formula & system & functional & remark & direct multiphonon capture cross-section at 300 K (electron capture at charge -1) [cm²] \\
\hline
monoclinic Ga2O3 & N_O–V_Ga center, Ga site: 4-fold O coordination, mean distance 1.84 Å, O site: 3-fold Ga coordination, mean distance 1.87 Å, net moment 1 μB (q = -1) and 0 μB (q = -2), metastable geometry for q = -1 & r²SCAN + one-dimensional multiphonon theory with HSE06 coupling & one charge is never the lowest (negative U); such values missed their lab check badly, and real capture can be far faster & 3.6e-17 \\